Simulation summary

crystal & system & theory & remark & result \\
\hline
clean monoclinic HfO₂(001) substrate after SF₆ adsorption & molecular adsorption, coverage 0.95 nm⁻² & r2SCAN+rVV10 & the surface is metastable, as it has a lower form & deformation energy of the surface 0.04 eV; deformation energy of the adsorbate 0.08 eV; interaction energy of the deformed adsorbate and surface -0.57 eV; nonlocal dispersion term of the adsorption energy -0.29 eV \\
EtSH adsorbed on Si(111), with one OH on each top Si atom & molecular adsorption, coverage 0.87 nm⁻² & r2SCAN+rVV10 & an idealized termination & deformation energy of the surface 0.11 eV; deformation energy of the adsorbate 0.00 eV; interaction energy of the deformed adsorbate and surface -0.67 eV; nonlocal dispersion term of the adsorption energy -0.21 eV \\
CoCp(CO)2 adsorbed on bare TiN(100) & molecular adsorption, coverage 0.86 nm⁻² & r2SCAN+rVV10 & partly dissociated, with a bond stretched by over 18% & deformation energy of the surface 0.70 eV; deformation energy of the adsorbate 4.74 eV; interaction energy of the deformed adsorbate and surface -7.62 eV \\
iPrOH/clean Ni(111) & molecular adsorption, coverage 1.20 nm⁻² & r2SCAN+rVV10 & - & deformation energy of the surface 0.07 eV; deformation energy of the adsorbate 0.04 eV; interaction energy of the deformed adsorbate and surface -1.01 eV; nonlocal dispersion term of the adsorption energy -0.35 eV \\